NaMg2AlSeS3 (space group Cm), +1% biaxial strain in the (010) plane / DFT (PBEsol) (remark: doubtful) / hole effective mass (harmonic mean over directions) 1.612 mₑ
Sr2CrTaO6 (space group P4/mbm), spins ferromagnetic / HSE06 hybrid DFT / theoretical energy gap 1.97 eV
Mg3AgFe2 (space group P4/mmm, No. 123) / optPBE-vdW / atomic volume 16.3 Å³ per atom
ZrHfCd2N4 (space group P2/m, No. 10) / TASK / theoretical minimum direct band gap 2.955 eV
Ar (space group Fm-3m), at 4 GPa / DFT-LDA / theoretical energy gap 8.96 eV; vs measured: Ar (fcc, Fm-3m) at ambient pressure: band gap = 14.19 eV
Sn3Si4C5 (space group P3m1) / MACE-MPA-0 (machine-learned potential) / E_f 0.78 eV per atom
Sn3Ca2O8 (space group C2/m, No. 12) / r2SCAN meta-GGA / lattice parameter a 11.39 Å / length of lattice vector b 6.364 Å / c-axis length 5.347 Å / theoretical density 5.166 g/cm^3 / average nearest-neighbour interatomic distance 2.103 Å / interaxial angle β in the conventional cell 110.6 °
Al8Sb7As (space group Fmm2) / evGW0@r2SCAN / theoretical energy gap 1.82 eV